{"formula": "MoPd7", "sg": "I4/mmm", "case": "(100) surface, 9.7 Å film", "xc": "r²SCAN+SOC", "near-Fermi-level density of states (DOS, window half-width ≈ 0.2 eV) [states/eV per atom]": 0.932}
{"formula": "Sc5Co", "sg": "C2/m", "case": "(100) surface, 20.3 Å film", "xc": "r²SCAN", "near-Fermi-level density of states (DOS, window half-width ≈ 0.2 eV) [states/eV per atom]": 1.253}
{"formula": "MgPt2Al", "sg": "I4/mmm", "case": "(100) surface, 6.1 Å film", "xc": "vdW-DF-cx", "near-Fermi-level density of states (DOS, window half-width ≈ 0.2 eV) [states/eV per atom]": 0.404}
{"formula": "ScPtGe", "sg": "Pnma, no. 62", "case": "(001)-oriented surface, slab thickness = 14.8 Å", "xc": "r²SCAN-L", "remark": "doubtful", "near-Fermi-level density of states (DOS, window half-width ≈ 0.2 eV) [states/eV per atom]": 0.496}
{"formula": "La4Zn2O", "sg": "I4/mmm", "xc": "HSE06", "near-Fermi-level density of states (DOS, window half-width ≈ 0.2 eV) [states/eV per atom]": 0.288}
{"formula": "SrIrCuZn", "sg": "R3m, no. 160", "case": "(11-20)-oriented surface, slab thickness = 6.4 Å", "xc": "mBEEF", "near-Fermi-level density of states (DOS, window half-width ≈ 0.2 eV) [states/eV per atom]": 0.494}
{"formula": "Hf5Pd3", "sg": "P4/mmm", "case": "(110) surface, 9.1 Å film", "xc": "GGA-PBEsol", "near-Fermi-level density of states (DOS, window half-width ≈ 0.2 eV) [states/eV per atom]": 0.884}
{"formula": "Au2Cu3", "sg": "R-3m, no. 166", "case": "(0001)-oriented surface, slab thickness = 7.1 Å", "xc": "PBEsol+SOC", "remark": "doubtful", "near-Fermi-level density of states (DOS, window half-width ≈ 0.2 eV) [states/eV per atom]": 0.246}
{"formula": "Ba6Mg2In", "sg": "Fmmm", "case": "(100) surface, 6.1 Å film", "xc": "SG4", "near-Fermi-level density of states (DOS, window half-width ≈ 0.2 eV) [states/eV per atom]": 1.151}
{"formula": "SrCaAuAg", "sg": "F-43m", "case": "(110) surface, 5.2 Å film", "xc": "HISS", "remark": "doubtful", "near-Fermi-level density of states (DOS, window half-width ≈ 0.2 eV) [states/eV per atom]": 0.552}
{"formula": "Mg3Y3IrZn2", "sg": "P-62m, no. 189", "case": "(10-10)-oriented surface, slab thickness = 6.2 Å", "xc": "HSE06", "near-Fermi-level density of states (DOS, window half-width ≈ 0.2 eV) [states/eV per atom]": 0.786}
{"formula": "ScNiAlN", "sg": "P4/nmm, no. 129", "case": "(100)-oriented surface, slab thickness = 8.3 Å", "xc": "r²SCAN+rVV10", "near-Fermi-level density of states (DOS, window half-width ≈ 0.2 eV) [states/eV per atom]": 0.504}
{"formula": "ScNiSn", "sg": "Pnma", "case": "(100) surface, 13.2 Å film", "xc": "HSE06", "near-Fermi-level density of states (DOS, window half-width ≈ 0.2 eV) [states/eV per atom]": 0.300}
{"formula": "TiTaMo2", "sg": "Cmcm, no. 63", "case": "(001)-oriented surface, slab thickness = 6.7 Å", "xc": "HSE06", "near-Fermi-level density of states (DOS, window half-width ≈ 0.2 eV) [states/eV per atom]": 0.704}
{"formula": "TaPt2Ni", "sg": "Pmmn", "case": "(100) surface, 8.8 Å film", "xc": "SG4", "near-Fermi-level density of states (DOS, window half-width ≈ 0.2 eV) [states/eV per atom]": 0.629}
{"formula": "Cr5Fe3", "sg": "Cmmm, no. 65", "case": "(010)-oriented surface, slab thickness = 7.9 Å", "xc": "r²SCAN+rVV10", "remark": "doubtful: the cells may be in different spin or electronic states, so their differences needn't come from the stated change", "near-Fermi-level density of states (DOS, window half-width ≈ 0.2 eV) [states/eV per atom]": 0.893, "spin polarisation in the vicinity of the Fermi level [%]": -19.85, "maximum site-projected spin moment [Bohr magnetons]": 2.876}
{"formula": "rutile VO2", "sg": "P42/mnm", "xc": "PBEsol+SOC", "near-Fermi-level density of states (DOS, window half-width ≈ 0.2 eV) [states/eV per atom]": 0.511, "maximum site-projected spin moment [Bohr magnetons]": 1.025, "magnitude of the largest atomic orbital magnetic moment [Bohr magnetons]": 0.023}
{"formula": "RuPt8", "sg": "I4/mmm", "case": "(110) surface, 5.9 Å film", "xc": "vdW-DF-cx", "near-Fermi-level density of states (DOS, window half-width ≈ 0.2 eV) [states/eV per atom]": 1.683}
{"formula": "PtNi6Zn2", "sg": "C2/m, no. 12", "case": "(100)-oriented surface, slab thickness = 11.3 Å", "xc": "GGA-PBEsol", "near-Fermi-level density of states (DOS, window half-width ≈ 0.2 eV) [states/eV per atom]": 1.274, "spin polarisation in the vicinity of the Fermi level [%]": -58.31, "maximum site-projected spin moment [Bohr magnetons]": 0.673}
{"formula": "Sc3Ir2Ni", "sg": "P4/mmm, no. 123", "case": "(101)-oriented surface, slab thickness = 12.0 Å", "xc": "r²SCAN-L", "near-Fermi-level density of states (DOS, window half-width ≈ 0.2 eV) [states/eV per atom]": 0.449}
{"formula": "Nb2Mo", "sg": "I4/mmm, no. 139", "xc": "r²SCAN+rVV10", "near-Fermi-level density of states (DOS, window half-width ≈ 0.2 eV) [states/eV per atom]": 0.897, "average band velocity magnitude at EF [10⁵ m/s]": 5.336}
{"formula": "Ti2NbRu3", "case": "thin film exposing the (110) face, approximately 9 Å thick, {110} in cubic notation, with aluminum replacing the outermost ruthenium", "xc": "r²SCAN", "near-Fermi-level density of states (DOS, window half-width ≈ 0.2 eV) [states/eV per atom]": 0.523}
{"formula": "CrB-type YGe", "case": "(110)-oriented surface, slab thickness = 11.8 Å", "xc": "HSE06", "near-Fermi-level density of states (DOS, window half-width ≈ 0.2 eV) [states/eV per atom]": 0.544}
{"formula": "ZrIrGa2", "sg": "Cmcm", "case": "(010) surface, 9.7 Å film", "xc": "HSE12s", "near-Fermi-level density of states (DOS, window half-width ≈ 0.2 eV) [states/eV per atom]": 0.556}
{"formula": "Pt7Ga2Sn", "sg": "I4/mmm, no. 139", "xc": "HSE06", "near-Fermi-level density of states (DOS, window half-width ≈ 0.2 eV) [states/eV per atom]": 0.220}
{"formula": "FeRhCoGa", "sg": "F-43m, no. 216", "xc": "optPBE-vdW", "near-Fermi-level density of states (DOS, window half-width ≈ 0.2 eV) [states/eV per atom]": 0.741, "average band velocity magnitude at EF [10⁵ m/s]": 2.697, "spin polarisation in the vicinity of the Fermi level [%]": -42.65, "maximum site-projected spin moment [Bohr magnetons]": 2.942}
{"formula": "Au2SnBi", "sg": "P-6m2, no. 187", "case": "(11-20)-oriented surface, slab thickness = 8.9 Å", "xc": "MS-PBEl", "near-Fermi-level density of states (DOS, window half-width ≈ 0.2 eV) [states/eV per atom]": 0.434}
{"formula": "Ru3GeSi2", "sg": "P4/mmm, no. 123", "xc": "LDA", "near-Fermi-level density of states (DOS, window half-width ≈ 0.2 eV) [states/eV per atom]": 0.154}
{"formula": "Pd2Au2Ag3", "sg": "C2/m", "case": "(110) surface, 11.0 Å film", "xc": "LDA", "near-Fermi-level density of states (DOS, window half-width ≈ 0.2 eV) [states/eV per atom]": 0.336}
{"formula": "CaMg2Cu4", "sg": "I4/mmm", "case": "(100) surface, 13.1 Å film", "xc": "HSE06", "near-Fermi-level density of states (DOS, window half-width ≈ 0.2 eV) [states/eV per atom]": 0.341}
{"formula": "IrNi4Zn5", "sg": "P4/mmm, no. 123", "case": "(110)-oriented surface, slab thickness = 8.3 Å", "xc": "BEEF-vdW", "remark": "doubtful", "near-Fermi-level density of states (DOS, window half-width ≈ 0.2 eV) [states/eV per atom]": 0.556}
{"formula": "Ti2Nb2In", "sg": "C2/m", "case": "(110) surface, 12.7 Å film", "xc": "HSE12s", "near-Fermi-level density of states (DOS, window half-width ≈ 0.2 eV) [states/eV per atom]": 1.011}